Computed values

Calculations on CoSn2I6 in C2/m (lattice parameters set to CoPb2I6 values) with PBEsol+SOC yield a magnetic moment per atom of 0.3 μ_B/atom.
Calculations on WFe2Ni in P4/mmm with WC yield a magnetic moment per atom of 0.4 μ_B/atom.
With HSE06, we obtain for CsKFeGeTe4 in I222 a magnetic moment per atom of 0.5 μ_B/atom.
Calculations on L10 MnPd ((001) plane strained biaxially by +1%) with r²SCAN+SOC yield a magnetic moment per atom of 0.0 μ_B/atom.
With rev-vdW-DF2, we obtain for SrMnSn in P4/nmm (lattice parameters set to BaMnSn values) a magnetic moment per atom of 0.0 μ_B/atom.
With LDA, we obtain for NbRhCo4 in F-43m a magnetic moment per atom of 0.9 μ_B/atom.
With r²SCAN-L, we obtain for Sc2TiS4 in Cmmm (lattice parameters set to Sc2HfS4 values) a magnetic moment per atom of 0.2 μ_B/atom.
Calculations on Mn2Fe4Al3In3 in I4/mmm with HSE06 yield a magnetic moment per atom of 1.6 μ_B/atom.